HSE06 (relaxed in HSE06) gives N on O's site in amorphous InGaZnO4 (cooled at 270 K/ps) (mean over sites) (remark: a learned potential made the glass; not checked against measurements, and a related check on crystals missed; the RPA puts such levels lower in energy) a (+1/-1) level's depth below the conduction band minimum of 0.89 eV.